{"formula": "SnSSe(1 1 0)", "sg": "Imma, #74", "case": "8.0 Å thick film", "xc": "HSE06@PBE", "calculated smallest direct gap [eV]": 1.504}
{"formula": "BiSbTe3", "sg": "P2_1/m, #11", "xc": "rVV10", "calculated smallest direct gap [eV]": 0.244}